First-principles data

Crystal  Space group  Case  Theory  Remark  Result
C$_2$MgN$_4$Zn  R$\bar{3}$m  1/1 SL  PET-OMAD-S (machine-learned potential)  -  single-crystal elastic constant C44 2.45 GPa; ν$_{VRH}$ 0.404
V4Pt  R-3m  -  WC  -  DOS within ~0.4 eV of E$_F$ 1.123 states/eV per atom
N$_2$ScTa  R3m  -  r2SCAN  -  ρ 9.678 g cm⁻³; mean nearest-neighbor separation 2.188 angstrom; lattice parameter a 3.047 angstrom; cell length c 16.26 angstrom; average bond length from Ta to its 6 closest atoms 2.215 angstrom
Sc3TiNi2  P4/mmm  -  PBEsol  -  atomic volume 16.7 A^3/atom
Pt$_2$Sc$_3$Ti  P4/mmm  -  PBEsol  -  formation energy per atom -0.77 eV per atom
monoclinic Zn3Cd3SeSTe4  No. 6  1:1 superlattice  LDA  doubtful: the gap is so narrow that the bands may be crossed or inverted  calculated band gap 0.06 eV
ErHCl  -  sheet  rVV10  -  work function Φ 4.52 eV
ClCuINa  P3m1  -  AFQMC  -  E$_{coh}$ per atom 3.010 eV per atom
C$_2$Hf$_2$Si$_2$TiZr  P1  2/2 SL  SevenNet-l3i5 (machine-learned potential)  -  atomic volume 14.7 A^3/atom
CdLaSi  I4$_1$md  -  PBEsol  -  formation energy per atom -0.51 eV per atom
BeGa2Te4  I-4  -  r2SCAN  -  reciprocal of the direction-averaged inverse hole effective mass 0.272 m0
CrVW$_6$  Pmmm  1/1 SL  r2SCAN  -  formation energy per atom 0.02 eV per atom